DFT (PBEsol) gives the (001) surface of GeTe2 (C2/c) (20.1 Å film) a DOS within ~0.2 eV of E_F of 0.197 states/eV per atom.
HSE06 hybrid DFT gives SrZnBiH (P3m1) an average volume per atom of 22.7 Å³ per atom.
r2SCAN meta-GGA predicts that CaPtCuGa₂ (P4/nmm) has a DOS within ~0.2 eV of E_F of 0.376 states/eV per atom.
r2SCAN meta-GGA gives a V_I× center (next to 1 In and 5 Tl) in Tl₃In₂I₅ (C2/m) (vs. pure elements, 30 atoms/cell) (remark: doubtful) an E_form of 2.98 eV.
DFT (PBEsol) gives Y₂SSe₂ (Immm) a calculated largest eigenvalue gap in the neighborhood of the Fermi level of 0.886 eV and a calculated HOMO-LUMO gap of 0.886 eV.
r2SCAN+rVV10 predicts that an atomically thin sheet of ScSbSe₃ (R3m) (layer count 1) (remark: doubtful) has an electron affinity of 5.15 eV.
DFT (PBEsol) predicts that a (010) slab of RaCoN₃ (C2/m) (6.7 Å thick) has a surface energy of 0.45 J m-2.
DFT (PBEsol) predicts that a (010) slab of K₂BeO₂ (P2₁/c) (5.7 Å thick) (remark: doubtful) has an electron affinity of 0.79 eV.
DFT (PBEsol) predicts that Ag₂CdGeSe₂Te₂ (Fmm2) (remark: without LO-TO splitting) has a top zone-centre optical mode of 238 cm^-1.
r2SCAN meta-GGA predicts that a Snᵢ× center in BaCuSn (P6₃/mmc) (24-atom simulation cell) (remark: doubtful: a label or description may not fit the structure that was computed) has a maximum atomic displacement in the host lattice of 2.563 Å.
DFT (PBEsol) gives Sc₆MnAs₂ (P6̄2m) a DOS within ~0.4 eV of E_F of 0.855 states/eV per atom.
PBE0 predicts that Ni substituting for Cu (site 2 of 2) in kesterite Cu2ZnGeS4 (I-4) (25% Ni) has a total spin moment per cell of 1 μB and a highest spin moment of any atom of 0.930 μB.
rMS-RPBEl gives a (110) slab of HgSb₂ (I4₁/amd) (4.1 Å thick) an E_vac − E_VBM of 4.19 eV.
DFT-LDA predicts that a (101̄0) slab of MgCdZnSe₃ (P6₃mc) (3.6 Å thick) has an E_vac − E_VBM of 5.97 eV.
HSE06@PBE gives a (112̄0) slab of ordered ZnS₀.₅Te₀.₅ (R3m) (8.1 Å thick) an E_vac − E_VBM of 6.02 eV.
HISS predicts that the (10-10) surface of Ca2Au6Sb (P-3m1) (16.5 Å film) has a vacuum work function of 3.84 eV.